Calculated properties

According to PET-OMat-S (machine-learned potential), Nb3Pt2Al7 (Fmmm) has a volume of 16.2 Å³/atom.

At the PBEsol level, CuCrTe2 (P-4m2) (+2% uniaxial strain parallel to [100]) shows a D(E) averaged from about 0.2 eV below to about 0.2 eV above EF of 0.485 states/eV per atom, a near-EF spin polarization of 99.59 %, a largest local magnetic moment (spin contribution) of 3.152 μB, a strain-induced change in total energy of 1.122 meV atom⁻¹ and a σ_uniaxial (tensile > 0) of 0.693 GPa.

At the PET-OMat-S (machine-learned potential) level, TiNb6N7 (R-3m) shows a heat of formation of -1.03 eV per atom.

According to PBEsol, tantala (I4/mmm) (under 20 GPa) has a unit-cell parameter a of 5.299 Å, a c-axis length of 7.983 Å, a ρ of 6.547 g/cm3, a ⟨dNN⟩ of 1.844 Å, a smallest first-neighbour distance of tantalum of 1.791 Å and a longest Ta–neighbour distance in the first coordination sphere of 1.885 Å. Measurements on Ta2O5 (rhombic) at ambient pressure find a density of 8.2 g/cm³.